DFT results

| formula | symmetry | case | method | result |
|---|---|---|---|---|
| Al3As3GaSb | Cm, No. 8 | -1.5% (100) biaxial strain, out-of-plane dimension fixed | DD-RSH-CAM | computed band gap 1.52 eV |
| GeSi2 | P-3m1, No. 164 | under an applied pressure of 2 GPa | DFT (r2SCAN) | computed smallest direct gap 1.605 eV |